Simulation summary

monoclinic Hf₂Ti₂C₃ [C2/m]
functional: DFT-r2SCAN
C44: 159 GPa
C55: 128 GPa
C66: 170 GPa
C15: 24.0 GPa
C25: -6.5 GPa
C35: 2.8 GPa